- N dangling bond (backed by two Si) near the interface of SiO2 on Si3N4 (model 2), within non-crystalline Si3N4, 2.7 Å from interface no. 2: HISS (remark: one site in one model; shallow levels aren't counted; the defect moves or rebonds away from this site; probably a metastable form) stable charge with the Fermi level at the VBM of amorphous Si3N4 1 e, stable charge with the Fermi level at the CBM of amorphous Si3N4 -1 e